Simulation summary

[HSE06] monoclinic HfO2 (P21/c), N on O's site next to interstitial F (remark: N_O–F_i(0) can rearrange into a lower defect; N_O–F_i can rearrange into a lower defect): total magnetic moment in charge state 0 = 0 μ_B
[r2SCAN+rVV10] ordered BaTe0.5Se0.5 (R-3m, rhombohedral), (21-34) surface plane, top layer Ba2TeSe, then Ba2TeSe: directionally averaged tensile surface stress = 0.4 N/m
[r2SCAN with HSE06 band edges] chalcopyrite MgSiP2 (I-42d), interstitial H: charge-state transition level (+/−) referenced to the VBM = 1.55 eV, charge-state transition level (+/−) under the CBM = 0.45 eV
[HSE06] Cu2ZnSiSe2S2 (Pmn21, orthorhombic), random mixed crystal: computed band gap = 2.1 eV
[r2SCAN+U] Ba1 Ni1 O5 Y2 (Immm, orthorhombic): closest Ni–O contact distance = 1.89 Å, closest Y–O contact distance = 2.25 Å, closest Ba–O contact distance = 2.88 Å
[r2SCAN with HSE06 band edges] La2 O6 Pd1 Zn1 (P21/c, monoclinic), hydrogen in an interstitial position (H_i): charge-state transition level (+/0) referenced to the VBM = 2.35 eV, charge-state transition level (+/0) under the CBM = 0.58 eV, charge-state transition level (0/−) referenced to the VBM = 2.77 eV, charge-state transition level (0/−) under the CBM = 0.17 eV
[r2SCAN] Rh3 Ti1 (Pm-3m, cubic), (111) surface plane, top layer Rh3 Ti1, then Rh3 Ti1: vacuum work function = 4.6 eV
[r2SCAN on a learned potential's paths] As2 Be1 (C2/c, monoclinic), beryllium vacancy diffusion, path: the easiest that leads in all three directions: 3D migration barrier = 2.20 eV